{"compound": "CNNaO", "space_group": "Pmn21", "method": "DD-r²SCANH", "calculated band gap [eV]": 8.98}
{"compound": "Au7Ga3Ni2", "space_group": "Pmmm", "method": "r²SCAN", "calculated band gap [eV]": 0.00}
{"compound": "InTe2Tl", "space_group": "I-4m2", "method": "PBE", "density [g/cm³]": 6.54, "energy above competing phases [meV/atom]": 54, "cohesive energy [eV/atom]": 2.60}
{"compound": "AgScSe3Sr", "space_group": "Cmcm", "method": "r²SCAN+rVV10", "volume [Å³/atom]": 23.7}
{"compound": "BBa2Se5Y", "space_group": "P-1", "method": "HSE06", "calculated band gap [eV]": 2.29}
{"compound": "GdTi3Te6", "space_group": "R-3", "method": "r²SCAN+rVV10", "volume [Å³/atom]": 29.0}
{"compound": "PrFe3CoSi4", "space_group": "I4/mmm", "method": "r²SCAN", "energy of formation [eV/atom]": -0.42}
{"compound": "CoHfTa", "space_group": "F-43m", "method": "r²SCAN", "energy of formation [eV/atom]": 0.19}